Calculated properties

ordered Zr0.5Ti0.5N [R-3m, #166] by LDA -> density of states within about 0.2 eV of the Fermi energy 0.375 states/eV per atom, average v_F 7.056 10⁵ m/s, E − E(C2/m) -11.85 meV atom⁻¹
Sc2InN3 [C2/m], +1.8% shear strain between [010] and [001] by GGA-PBEsol -> average distance from each atom to its closest neighbor 2.230 Å, shortest Sc nearest-neighbour distance 2.209 Å, longest Sc bond length in the first coordination shell 2.293 Å